compound; symmetry; case; theory; remark; result
cobalt disilicide (CoSi2); Fm-3m; freestanding [110]-oriented nanowire, 1.63 nm in diameter,, 63-atom Co21Si42 repeat unit; RPBE on rescaled r2SCAN geometries; -; density of states at the Fermi level 0.433 states/(eV atom)
amorphous In-Ga oxide (In:Ga = 2:1); -; "O atom (bonded to 3 In and 1 Ga; 3.22 Å from the defect) at an O vacancy (charge +2; the missing O was bonded to 1 In and 2 Ga; nearest metals Ga at 2.1 Å, In at 2.4 Å, Ga at 2.6 Å, In at 3.3 Å and In at 3.3 Å)"; r²SCAN; "not checked against measurements; a learned potential made the glass; without the cell's charged background, about 0.2 eV higher per unit of positive charge; with the core hole its sign may differ"; "O 1s binding energy shift in the initial-state approximation, relative to the O mean in the pristine film 0.27 eV; initial-state O 1s core-level binding energy shift relative to the same atom in the defect-free structure 0.20 eV"
an isolated pair of neutral Ti and V atoms; -; lowest electronic state found, relative to the separate atoms; scalar-relativistic LDA; not checked against measurements; "V(r = 0.2 Å) 9560.2 eV; V(r = 0.25 Å) 5958.8 eV; V(r = 0.3 Å) 3857.4 eV; V(r = 0.35 Å) 2578.7 eV; V(r = 0.4 Å) 1790.0 eV; V(r = 0.45 Å) 1290.3 eV"
MoF6 adsorbed on hydroxylated monoclinic HfO2(-111), with 2.3 terminal OH, 2.3 bridging OH and 2.3 H2O per nm²; -; coverage 0.76 per nm², intact; RPA+rSE@PBEsol//r2SCAN+rVV10; "not checked against measurements; a bond of the surface opens"; adsorption energy, defined as E(adsorbate/surface) − E(surface) − E(free adsorbate) -2.31 eV